{"formula": "GaRe6As13", "sg": "R3m", "xc": "r2SCAN meta-GGA", "net magnetic moment [μB/atom]": 0.00}
{"formula": "La3Al2B3O12", "sg": "Ia-3d", "xc": "r2SCAN meta-GGA", "net magnetic moment [μB/atom]": 0.00}
{"formula": "RbGeI2Cl", "sg": "Cm", "xc": "r²SCAN+rVV10", "net magnetic moment [μB/atom]": 0.00}
{"formula": "Ba2Ni2Sn3Sb", "sg": "Pmma", "xc": "r2SCAN meta-GGA", "net magnetic moment [μB/atom]": 0.00}
{"formula": "spinel Al2ZnS4", "xc": "HSEsol", "net magnetic moment [μB/atom]": 0.00}
{"formula": "Ge7S3", "sg": "P-3", "xc": "HSE06 hybrid DFT", "net magnetic moment [μB/atom]": 0.00}
{"formula": "Cs3RbTlAl3S8", "sg": "P-1", "xc": "r2SCAN meta-GGA", "net magnetic moment [μB/atom]": 0.00}
{"formula": "Ba2Pt", "sg": "P-3m1", "xc": "r2SCAN meta-GGA", "net magnetic moment [μB/atom]": 0.00}
{"formula": "Au3K2Si4O8", "sg": "Pmmm", "xc": "r2SCAN meta-GGA", "net magnetic moment [μB/atom]": 0.00}
{"formula": "Ti2Ge", "sg": "Pnma", "xc": "r2SCAN meta-GGA", "remark": "the magnetic order is undecided", "net magnetic moment [μB/atom]": 0.00}
{"formula": "Nb5Na6SbF36", "sg": "P1", "xc": "optB86b-vdW", "net magnetic moment [μB/atom]": 0.00}
{"formula": "CuN2AsF6", "sg": "P2_12_12_1", "xc": "r2SCAN meta-GGA", "net magnetic moment [μB/atom]": 0.00}
{"formula": "Os3Nd2SrSi9", "sg": "Fmm2", "xc": "r2SCAN meta-GGA", "remark": "4f moments left out", "net magnetic moment [μB/atom]": 0.00}
{"formula": "Zr2NaCS2", "sg": "P-3m1", "xc": "r2SCAN meta-GGA", "net magnetic moment [μB/atom]": 0.00}
{"formula": "TaCuAg2S4", "sg": "P-42m", "xc": "HSE06 hybrid DFT", "net magnetic moment [μB/atom]": 0.00}
{"formula": "Sc2CO", "sg": "I4_1/amd", "xc": "r2SCAN meta-GGA", "net magnetic moment [μB/atom]": 0.00}
{"formula": "Heusler MnPd2Sb", "xc": "r2SCAN meta-GGA", "net magnetic moment [μB/atom]": 1.12, "experimental value": "saturation moment per atom = 1.1 μB (L2_1 Heusler)"}
{"formula": "Pt4Mn", "sg": "I4/m", "xc": "r2SCAN meta-GGA", "net magnetic moment [μB/atom]": 0.00}
{"formula": "Sn2MgSrO6", "sg": "R-3", "xc": "r²SCAN+rVV10", "net magnetic moment [μB/atom]": 0.00}
{"formula": "PdHoSb", "sg": "P6_3mc", "xc": "r2SCAN meta-GGA", "remark": "4f moments left out", "net magnetic moment [μB/atom]": 0.00}
{"formula": "V2CSe2", "sg": "P-3m1", "xc": "r2SCAN meta-GGA", "remark": "the magnetic order is undecided", "net magnetic moment [μB/atom]": 0.00}
{"formula": "AuMo2Ti", "sg": "P4_2/mmc", "xc": "r2SCAN meta-GGA", "net magnetic moment [μB/atom]": 0.00}
{"formula": "tetragonal BaO2", "xc": "PBE0", "net magnetic moment [μB/atom]": 0.00}
{"formula": "PdZr4Te8", "sg": "P-3m1", "xc": "r2SCAN meta-GGA", "net magnetic moment [μB/atom]": 0.00}
{"formula": "CdHg2MgGe2Si2P8", "sg": "P-4", "xc": "r2SCAN meta-GGA", "net magnetic moment [μB/atom]": 0.00}
{"formula": "Pb2RbI4Br", "sg": "P2_1/c", "xc": "vdW-DF3-opt2", "net magnetic moment [μB/atom]": 0.00}
{"formula": "Zn2BaSi2", "sg": "I4/mmm", "xc": "r2SCAN meta-GGA", "net magnetic moment [μB/atom]": 0.00}
{"formula": "Ta2InBa4TlO12", "sg": "R-3", "xc": "r2SCAN meta-GGA", "net magnetic moment [μB/atom]": 0.00}
{"formula": "AlAsO4", "sg": "P2/c", "xc": "r2SCAN meta-GGA", "net magnetic moment [μB/atom]": 0.00}
{"formula": "Be2Ir2Ca", "sg": "I4/mmm", "xc": "r2SCAN meta-GGA", "net magnetic moment [μB/atom]": 0.00}
{"formula": "Al6Be2Ru3Sc", "sg": "P6/mmm", "xc": "r2SCAN meta-GGA", "net magnetic moment [μB/atom]": 0.00}
{"formula": "Th3FeNiN5", "sg": "C2/m", "xc": "r²SCAN+rVV10", "remark": "the magnetic order is undecided", "net magnetic moment [μB/atom]": 0.30}